DFT results

Q: What does PBEsol give for the point defect Ag_Hg (site 1 of 2) in tetragonal BeHg₃S₄ in I4̄2m, #121 (1 out of 24)?
A: The substitution energy E_sub is 0.8 eV.

Task: estimate the r2SCAN+D3(BJ) result for Re substituting for Ta (site 2 of 2) in 4Hb-TaSe2 in P63/mmc (1 in 12).
Answer: substitution energy E_sub 1.2 eV

Task: estimate the LDA result for Se substituting for Te in BeTe in R-3m (1 in 26) (remark: doubtful: it includes the strain energy of another functional's geometry).
Answer: substitution energy E_sub -0.8 eV

Q: What does TM give for the point defect Ga_Zn (site 4 of 5) in trigonal Hg₂MgS₈Zn₅ in P3m1, #156 (1 out of 15) (remark: doubtful: it includes the strain energy of another functional's geometry)?
A: The substitution energy E_sub is 1.0 eV.

Task: estimate the PBEsol result for the point defect C_N (next to 2 Hf, 2 Ti and 2 Zr) in orthorhombic HfN₂TiZr₂ in Amm2, #38 (1 out of 8).
Answer: substitution energy E_sub 2.1 eV

Task: estimate the HSE06 result for Se substituting for S (2-fold site) in NaBS2 in R-3c (1 in 24).
Answer: substitution energy E_sub 0.6 eV

Q: What does rev-vdW-DF2 give for the point defect Ag_Sn (6-fold site) in trigonal As₂Se₆Sn₃ in P3̄, #147 (1 out of 9)?
A: The substitution energy E_sub is 0.7 eV.

Q: What does r2SCAN give for the point defect Ge_Co in hcp Co in P6₃/mmc, #194 (1 out of 36)?
A: The substitution energy E_sub is 0.0 eV.

Task: estimate the PBEsol result for the point defect Li_Ga (5-fold site) in orthorhombic Al₄Ga₃MgSr₂ in C222, #21 (1 out of 9).
Answer: substitution energy E_sub 0.8 eV

Task: estimate the r2SCAN result for the point defect Cl_O (5-fold site) in orthorhombic LaO₃V (1 out of 24) (remark: not the ground state).
Answer: substitution energy E_sub 4.1 eV

Q: What does r2SCAN give for the point defect Sb_Sn (site 3 of 3) in hexagonal Mn₆ScSn₆ in P6/mmm, #191 (1 out of 18) (remark: doubtful)?
A: The substitution energy E_sub is -0.2 eV.

Task: estimate the HSE06 result for the point defect Li_Pd (4-fold site) in tetragonal Al₄CuLa₂Pd₃ in P4̄m2, #115 (1 out of 12) (remark: doubtful: it includes the strain energy of another functional's geometry).
Answer: substitution energy E_sub 1.9 eV

Q: What does r2SCAN give for the point defect Cu_Au in cubic AlAu₂Zr₃ in Fd3̄m, #227 (1 out of 8)?
A: The substitution energy E_sub is 0.7 eV.

Task: estimate the PBEsol result for the point defect As_Se in tetragonal AgIn₅S₄Se₄ in P4̄2m, #111 (1 out of 8).
Answer: substitution energy E_sub 1.3 eV

Q: What does WC give for the point defect F_O (next to 3 Ga and 1 Ni) in orthorhombic Ga₂NiO₄ in Imma, #74 (1 out of 16) (remark: not the ground state; doubtful: it includes the strain energy of another functional's geometry)?
A: The substitution energy E_sub is 0.6 eV.

Q: What does SevenNet-0 (machine-learned potential) give for the point defect Co_Zn (site 2 of 5) in monoclinic SZn in Cm, #8 (1 out of 15)?
A: The substitution energy E_sub is 1.6 eV.

Task: estimate the GAM result for Te substituting for P in chalcopyrite CdGeP2 in I-42d (1 in 16) (remark: doubtful: it includes the strain energy of another functional's geometry).
Answer: substitution energy E_sub 1.1 eV

Q: What does r2SCAN give for the point defect Mg_Cu in tetragonal CuLa₂LiO₂S₂ in P4̄m2, #115 (1 out of 4)?
A: The substitution energy E_sub is 0.4 eV.

Q: What does MS-B86bl give for the point defect Pt_Pd (11-fold site) in orthorhombic BBaPd₄ in Pnma, #62 (1 out of 16) (remark: doubtful: it includes the strain energy of another functional's geometry)?
A: The substitution energy E_sub is -0.1 eV.

Task: estimate the HSE06 result for Hf substituting for Nb (site 1 of 2) in NbRh in P2/m (1 in 12) (remark: doubtful: the cells may differ in a second way, such as a distortion that only some of them made, so their differences needn't come from the stated change).
Answer: substitution energy E_sub -1.3 eV

Q: What does PBEsol give for the point defect Rh_Si in chalcopyrite MgP₂Si in I4̄2d, #122 (1 out of 10)?
A: The substitution energy E_sub is 1.6 eV.

Task: estimate the r2SCAN result for the point defect Ta_Ti (site 1 of 3) in trigonal As₂C₂HfTi₃ in P3m1, #156 (1 out of 12).
Answer: substitution energy E_sub 0.3 eV

Task: estimate the SevenNet-0 (machine-learned potential) result for C substituting for N (next to 2 Al, 3 In and 1 Sc) in ScIn2AlN4 in P2/m (1 in 16).
Answer: substitution energy E_sub 1.5 eV

Task: estimate the r2SCAN+SOC result for Zr substituting for Y in Y2RuAgC in P4/mmm (1 in 12) (remark: doubtful: it includes the strain energy of another functional's geometry).
Answer: substitution energy E_sub 0.3 eV

Task: estimate the r2SCAN result for Si substituting for Ga (site 2 of 3) in HfRh4Ga3 in P4/mmm (1 in 12).
Answer: substitution energy E_sub 0.4 eV

Q: What does r2SCAN give for the point defect Hg_In in rhombohedral GaIn₆N₇ in R3̄, #148 (1 out of 12)?
A: The substitution energy E_sub is 3.3 eV.

Q: What does LDA give for the point defect C_B (3-fold site) in tetragonal B₄NiU in I4/mmm, #139 (1 out of 32) (remark: doubtful: it includes the strain energy of another functional's geometry)?
A: The substitution energy E_sub is 0.8 eV.

Task: estimate the PET-OMAD-S (machine-learned potential) result for the point defect S_Te in rhombohedral CdPbSeTe in R3m, #160 (1 out of 7).
Answer: substitution energy E_sub -0.3 eV

Task: estimate the r2SCAN+D4 result for Ga substituting for Hg in HgB4O7 in Pmn21 (1 in 4).
Answer: substitution energy E_sub -1.3 eV

Task: estimate the SCAN+rVV10 result for the point defect Ca_Sr in monoclinic O₄SrW in C2/c, #15 (1 out of 4) (remark: doubtful: it includes the strain energy of another functional's geometry).
Answer: substitution energy E_sub 0.2 eV

Q: What does r2SCAN+D3(BJ)-ATM give for C substituting for N (site 1 of 2) in Zr4N3 in P-1 (1 in 12)?
A: The substitution energy E_sub is 1.7 eV.

Q: What does r2SCAN give for the point defect Sb_Sn in hexagonal PSn₃Zr₅ in P6₃/mcm, #193 (1 out of 12)?
A: The substitution energy E_sub is -0.5 eV.